Simulation summary

## monoclinic Sb2O2(CO3) (space group No. 8)
r2SCAN+rVV10 results
CB effective mass mn* within the layers: 0.66 mₑ
electron density-of-states effective mass: 0.64 mₑ
300 K effective density of conduction-band states NC: 1.3e+19 cm⁻³
energy separation to the next conduction band: 1.91 eV
mh*: 1.7 mₑ
in-plane hole mass: 1.5 mₑ

## Li3CuO2 (space group Ibam)
r²SCAN results
hole effective mass along c: 0.44 mₑ
hole eff. mass (b direction): 2.1 mₑ
a-axis hole effective mass: 2.3 mₑ

## LiScUSe4 (space group Imma)
r2SCAN+rVV10 results
EFG Vzz (Li): -0.038 ×10²¹ V/m²
(Vxx − Vyy)/Vzz at the Li site: 0.46
magnitude of CQ(Li): 0.037 MHz
highest nuclear quadrupole resonance frequency of lithium: 0.019 MHz
EFG Vzz (Sc): 0.37 ×10²¹ V/m²
(Vxx − Vyy)/Vzz at the Sc site: 0.37

## rhombohedral CaNi2(PO4)2 (space group No. 148)
r2SCAN+U results
Pugh's ductility index (B/G): 1.75
speed of longitudinal sound waves: 6.24 km s⁻¹
vt: 3.55 km s⁻¹
average sound speed v_avg: 3.95 km s⁻¹
Debye temperature θD: 534 K
theoretical minimum κL: 1.5 W m-1 K-1